In experiments on Pb2O3 (monoclinic, P21/c), the density is 10.05 g/cm³.
Task: estimate the HSE06 result for lead sesquioxide (Pb₂O₃) [R-3].
Answer: calculated smallest valence-to-conduction band separation at the same k-point 3.52 eV, bandgap calculated with spin–orbit coupling (SOC) 3.19 eV, theoretical density 7.80 g/cm3 and E_hull (compound itself excluded from the hull) 20 meV per atom

Task: estimate the r²SCAN result for TbFeB₄ [Pbam].
Answer: cell volume per atom 9.6 Å³ per atom

Task: estimate the LDA result for the (311) surface of La₇Hf [Fm-3m].
Answer: surface energy σ 1.01 J/m2

Task: estimate the r²SCAN result for the (02-21) surface of ScZr₃Fe₂Al₆ [R3m].
Answer: surface energy σ 1.81 J/m2

Q: What does a constant relaxation time in r²SCAN with spin-orbit coupling give for Hg₂CdZnS₄ [P2] (temperature: 300, doping: 19)?
A: The S (n_e = 10¹⁹ cm⁻³, T = 300 K, constant τ) is -71 uV/K and the S (p = 10¹⁹ cm⁻³, T = 300 K, constant τ) is 348 uV/K.

Q: What does r²SCAN give for Ag₂Te₃O₈ [P-1]?
A: The cell volume per atom is 14.6 Å³ per atom.

Q: What does r²SCAN+rVV10 give for GeAs₂Se₄ [P4₂/m]?
A: The theoretical density is 4.37 g/cm3, the E_hull (compound itself excluded from the hull) is 16 meV per atom and the cohesive energy (E_coh) is 3.18 eV/atom.

Task: estimate the the study of adsorption in BEEF-vdW (on RPBE's structures) result for the (001) surface of GaV₂O₄ [I4₁/amd].
Answer: BEEF-vdW ensemble spread of the H* binding energy 0.24 eV

Task: estimate the r²SCAN result for the (210) surface of TaW3B4 [Pm].
Answer: H adsorption energy (r2SCAN) -0.32 eV, r²SCAN adsorption energy of NH₂ -0.92 eV and difference in adsorption energy (H minus NH₂) at the r2SCAN level 0.60 eV

Task: estimate the r²SCAN result for the (105) surface of ThGeO [I41/amd] (remark: on (105), N next to Th, H to Ge and Th).
Answer: dissociation barrier of adsorbed NH₃ (r2SCAN) 0.77 eV and r2SCAN transition-state energy for NH₃ dissociation -0.28 eV

Task: estimate the a learned potential, on slabs that it relaxed and DFT didn't result for CsHf₁₀RhZn₃Bi₄ [P4mm].
Answer: ⟨γ⟩_Wulff (MLIP-relaxed slabs, not DFT-relaxed) 0.60 J/m2, surface area share of the dominant form in the equilibrium morphology (slabs relaxed by ML potential, not DFT) 64 %, Wulff shape flatness (MLIP-relaxed slabs, no DFT relaxation) 3.53, Wulff shape elongation (MLIP-relaxed slabs, no DFT relaxation) 1 and ECS sphericity from MLFF-relaxed slabs without DFT relaxation 0.70

Task: estimate the r²SCAN result for Ti4Al2ON [P-3m1].
Answer: shear modulus 117 GPa and Young modulus 284 GPa

Task: estimate the r²SCAN+U result for V₂Si₄O₁₃ [C2].
Answer: formation energy of a surface O vacancy 3.42 eV

Q: What does HSE06 give for Na₂Ba₄Ca₃MgB₆N₁₂ [Cm]?
A: The bandgap calculated with spin–orbit coupling (SOC) is 3.48 eV.

Task: estimate the r²SCAN result for ScAl₆BC₆ [R-3m].
Answer: shear modulus 86 GPa and Young modulus 221 GPa

Task: estimate the r²SCAN result for Pt₂Ti₁₃N₁₂ [I4/mmm].
Answer: theoretical density 6.92 g/cm3, E_hull (compound itself excluded from the hull) 76 meV per atom, cohesive energy (E_coh) 6.56 eV/atom and electronic density of states at the Fermi level N(E_F) 0.43 per eV per atom

Task: estimate the r²SCAN+rVV10 result for Y5Ge4Se14 [P-1].
Answer: E_f -1.25 eV/atom

Q: What does r²SCAN+U give for the (21-31) surface of Li₃CuMo₂O₈ [R3] (on: cation)?
A: The adsorption energy of CO at a cation site is -1.43 eV, the adsorption energy of H₂O at a cation site is -0.89 eV and the ΔΔE_ads(CO − H₂O) at a metal/metalloid ion site is -0.53 eV.

Q: What does DD-r²SCANH with spin-orbit coupling give for RaAg₂SnS₄ [Ama2]?
A: The difference between the lowest direct and fundamental band gaps (E_dir − E_g) in DD-r2SCANH is 0.10 eV.

Q: What does r²SCANh give for Sb32O47Se [P1]?
A: The cell volume per atom is 17.7 Å³ per atom.

Task: estimate the r²SCAN result for GdIn₃₁O₄₈ [P2].
Answer: E_f -1.90 eV/atom

Q: What does r²SCAN+rVV10 give for Ba2SnTe4 [Pbam]?
A: The E_f is -1.21 eV/atom.

Task: estimate the HSE06 result for hexagonal neodymium hydroxide (remark: 4f levels left out).
Answer: calculated smallest valence-to-conduction band separation at the same k-point 5.46 eV

Task: estimate the r²SCAN result for V₂W₃Sn [I4/mmm].
Answer: cell volume per atom 16.4 Å³ per atom